Calculated properties

At the PBEsol level, randomly distributed Ti_Rh substitutional defects in cubic Rh in Fm-3m, no. 225 (N_defects/N_sites = 12.0/100) shows a minimum interatomic distance r_min for Ti-Ti pairs of 2.74 angstrom, a minimum interatomic distance r_min for Ti-Rh pairs of 2.51 angstrom and a minimum interatomic distance r_min for Rh-Rh pairs of 2.59 angstrom.